Calculated properties

| Formula | Symmetry | Case | Functional | Remark | Surface energy [J/m2] |
|---|---|---|---|---|---|
| tetragonal cerium disulfide | P4/nmm | (100) face, thickness t = 4.0 Å | r2SCAN+SOC | doubtful: it includes the strain energy of another functional's geometry | 0.1 |
| rhombohedral Ti-Nb-Mo-Al compound TiNb₂Mo₄Al | R-3m | (10-10) face, thickness t = 6.5 Å | SCAN+rVV10 | doubtful: it includes the strain energy of another functional's geometry | 2.9 |
| tetragonal Ag-Al compound Ag₂Al | P4/nmm | (100) face, thickness t = 7.1 Å | r2SCAN+SOC | - | 1.1 |
| TaW | Fd-3m | (311) surface, 5.8 Å film | r2SCAN | - | 3.6 |
| TiNiP | Pnma | (001) surface, 3.4 Å film | HSE06 | doubtful: it includes the strain energy of another functional's geometry | 2.4 |
| monoclinic Ba₂GeBi₂ | C2/m | (010) face, thickness t = 4.6 Å | PET-OMAD-S+D3(BJ) (machine-learned potential) | - | 0.7 |
| tetragonal ruthenium iridium silicide Ru₂IrSi₃ | P4/mmm | (110) face, thickness t = 4.2 Å | PET-OMAD-S (machine-learned potential) | - | 1.5 |
| tetragonal lanthanum platinum telluride La₃PtTe₂ | I4/mmm | (100) face, thickness t = 6.7 Å | PBEsol | - | 0.8 |
| tetragonal Ga₂PBi | I-42d | (110) face, thickness t = 4.2 Å | SCAN | doubtful: it includes the strain energy of another functional's geometry | 0.5 |
| tetragonal calcium iridium gallium silicide CaIr₂GaSi | P4/nmm | (100) face, thickness t = 8.2 Å | r2SCAN+SOC | - | 1.6 |
| tetragonal Zr-Ag-Al compound Zr₂AgAl | I4/mmm | (100) face, thickness t = 8.6 Å | vdW-DF2 | doubtful: it includes the strain energy of another functional's geometry | 1.4 |
| SnGe4S4Te | R3m | (11-20) surface, 7.8 Å film | TM | doubtful: it includes the strain energy of another functional's geometry | 0.2 |